Simulation summary

## IrPd3As8 in R-3, (0001) surface, 6.9 Å film
DFT (PBEsol) results
near-Fermi-level density of states (DOS, window half-width ≈ 0.2 eV): 0.513 states/eV per atom

## Mo$_{3}$TaC$_{2}$N$_{2}$ in #187, (11-20) slab, 7.2 Å film
optB88-vdW results
near-Fermi-level density of states (DOS, window half-width ≈ 0.2 eV): 0.486 states/eV per atom

## Y3Sc2 in C2/c, (001) surface, 4.1 Å film
DFT-LDA results
near-Fermi-level density of states (DOS, window half-width ≈ 0.2 eV): 2.615 states/eV per atom

## NiLaGe$_{3}$ in #107, (100) slab, 4.4 Å film
DFT (r2SCAN) results
near-Fermi-level density of states (DOS, window half-width ≈ 0.2 eV): 0.499 states/eV per atom

## ZrTi2Nb6 in C2/m
DFT (PBEsol) results
near-Fermi-level density of states (DOS, window half-width ≈ 0.2 eV): 1.634 states/eV per atom
shear modulus (VRH average): 25.42 GPa
polycrystalline Young's modulus (Hill): 72.18 GPa
ν (Hill average): 0.420
polycrystalline P-wave velocity: 4.872 km/s
aggregate shear-wave velocity V$_{S}$: 1.811 km/s

## PtPdGe in #119, (100) slab, 4.0 Å film
hybrid DFT (HSE06) results
remark: doubtful
near-Fermi-level density of states (DOS, window half-width ≈ 0.2 eV): 0.402 states/eV per atom

## PdMgSrBa in #160, (11-20) slab, 6.9 Å film
DFT (r2SCAN) results
near-Fermi-level density of states (DOS, window half-width ≈ 0.2 eV): 0.716 states/eV per atom

## Nb$_{2}$HfSi$_{2}$, (100)-oriented slab, about 10 Å thick (on the ordered crystal's own axes), with Ti for the outermost Nb
DFT (PBEsol) results
near-Fermi-level density of states (DOS, window half-width ≈ 0.2 eV): 0.756 states/eV per atom
spin polarisation in the vicinity of the Fermi level: -3.05 %
maximum local spin moment: 0.217 μ_B

## In$_{3}$AgIr$_{2}$Y$_{3}$ in #189
DFT (r2SCAN) results
remark: doubtful
near-Fermi-level density of states (DOS, window half-width ≈ 0.2 eV): 0.566 states/eV per atom

## NbTaSi, (110)-oriented slab, about 9 Å thick ({112} on the underlying tetragonal axes), with Hf for the outermost Ta
DFT (r2SCAN) results
near-Fermi-level density of states (DOS, window half-width ≈ 0.2 eV): 0.698 states/eV per atom

## PtZr$_{2}$Si$_{2}$ in #127
DFT (r2SCAN) results
near-Fermi-level density of states (DOS, window half-width ≈ 0.2 eV): 0.434 states/eV per atom

## Mg4Pt3 in R-3m, (0001) surface, 7.1 Å film
GAM results
remark: doubtful
near-Fermi-level density of states (DOS, window half-width ≈ 0.2 eV): 0.388 states/eV per atom

## Ru$_{3}$Ta in #166, (0001) slab, 15.4 Å film
DFT (r2SCAN) results
near-Fermi-level density of states (DOS, window half-width ≈ 0.2 eV): 0.955 states/eV per atom

## Sc$_{4}$SiPS$_{2}$ in #119, (100) slab, 5.2 Å film
r2SCAN+rVV10 results
remark: doubtful
near-Fermi-level density of states (DOS, window half-width ≈ 0.2 eV): 0.406 states/eV per atom

## InAg$_{2}$Ca in #194, (10-10) slab, 4.1 Å film
DFT (r2SCAN) results
remark: doubtful
near-Fermi-level density of states (DOS, window half-width ≈ 0.2 eV): 0.423 states/eV per atom

## PtTe$_{5}$ in #10, (100) slab, 15.3 Å film
HISS results
remark: doubtful
near-Fermi-level density of states (DOS, window half-width ≈ 0.2 eV): 0.364 states/eV per atom